compound; case; theory; remark; principal value of A(⁶⁹Ga) closest to zero [MHz]; middle principal value of A(⁶⁹Ga) by magnitude [MHz]; largest-magnitude principal value of the ⁶⁹Ga hyperfine tensor [MHz]
monoclinic gallium sesquioxide; cadmium atom occupying a gallium lattice site, charge +1, spin 1, on the Ga site with 6 O at a mean 2.00 Å, about Cs symmetry, nucleus: Ga with 4 O at 1.82 to 1.89 Å, 3.33 Å from the atom with the most spin; hybrid DFT (HSE06); the isotropic part lacks core polarization; -15.3; -16.3; -16.4
wurtzite gallium mononitride; iridium atom occupying a gallium lattice site, charge -1, spin 3/2, about C3v symmetry, nucleus: Ga with 4 N at 1.91 to 1.95 Å, 3.25 Å from the atom with the most spin, mean of 3 alike; hybrid DFT (HSE06); the isotropic part lacks core polarization; 3.03; 4.37; 5.68